Within r2SCAN+rVV10//rev-vdW-DF2, H-H bond scission in adsorbed H2 to give 2 H* on Ru(0001) precovered by 7.9 H nm⁻² (supercell area of 1.02 nm²) (remark: not checked against measurements) is found to have a reaction energy E_rxn, non-interacting separate adsorbates of -0.71 eV.
Within RPBE//rev-vdW-DF2, the bond scission of adsorbed CH3C(CH2)N that gives CH3C(CH)N* and H* on molybdenum (111) (remark: not checked against measurements) is found to have a reaction energy E_rxn, non-interacting separate adsorbates of -0.61 eV.